Calculated properties

Within G0W0@r2SCAN, with spin-orbit coupling where it matters, averaged at 300 K, over all directions, InMg₂SbTe₂ [Pmn2₁] is found to have a ⟨mh*⟩ (G₀W₀) of 0.31 m0.
Within G0W0@r2SCAN, with spin-orbit coupling where it matters, averaged at 300 K, over all directions, ScGeSe₃ [R3̄] (start: r²SCAN, carriers: holes) is found to have a ⟨mh*⟩ (G₀W₀) of 1.30 m0.
Within G0W0@r2SCAN, with spin-orbit coupling where it matters, averaged at 300 K, over all directions, ilmenite-type ZnGeO₃ [R3̄] is found to have a ⟨mh*⟩ (G₀W₀) of 2.72 m0.
Within G0W0@r2SCAN, with spin-orbit coupling where it matters, averaged at 300 K, over all directions, PbSr₃SeS₃ [P4/mmm] is found to have a ⟨mh*⟩ (G₀W₀) of 0.16 m0.
Zr₄Lu₂O₁₁ [Cm] (start: r²SCAN, carriers: holes) was studied in G0W0@r2SCAN, with spin-orbit coupling where it matters, averaged at 300 K, over all directions, where its ⟨mh*⟩ (G₀W₀) equals 2.03 m0.
ScSiS₃ [P3̄1m] was studied in G0W0@r2SCAN, with spin-orbit coupling where it matters, averaged at 300 K, over all directions, where its ⟨mh*⟩ (G₀W₀) equals 2.00 m0.
Pb₄SrSeS₄ [I4/m] (start: r²SCAN, carriers: holes) was studied in G0W0@r2SCAN, with spin-orbit coupling where it matters, averaged at 300 K, over all directions, where its ⟨mh*⟩ (G₀W₀) equals 0.46 m0.
anatase HfO₂ was studied in G0W0@r2SCAN, with spin-orbit coupling where it matters, averaged at 300 K, over all directions, where its ⟨mh*⟩ (G₀W₀) equals 1.75 m0.
Ga2SbAs [Pna21] (start: r²SCAN, carriers: holes) was studied in G0W0@r2SCAN, with spin-orbit coupling where it matters, averaged at 300 K, over all directions, where its ⟨mh*⟩ (G₀W₀) equals 0.28 m0.